Calculated properties

Compound, Symmetry, Case, Functional, Result
CdBi2 intermetallic, P6/mmm, -, DFT-PBE, density of electronic states g(E) within roughly 0.2 eV on either side of the Fermi level 0.617 states/eV per atom; Fermi velocity averaged over the Fermi surface 8.558 10⁵ m/s; orientationally averaged unscreened plasma frequency 7.713 eV; intraband plasma frequency ωp (E ∥ ab) 7.013 eV; free-carrier plasma energy in the c direction 8.952 eV; ρ0λ averaged over transport directions 9.382 10⁻¹⁶ Ω m²
HoFe2Sn2, I4/mmm, on the lattice of HoRu2Sn2, DFT-r2SCAN, density of electronic states g(E) within roughly 0.2 eV on either side of the Fermi level 1.423 states/eV per atom; near-EF spin polarization -76.99 %; largest single-site spin moment (m_max) 3.795 μ_B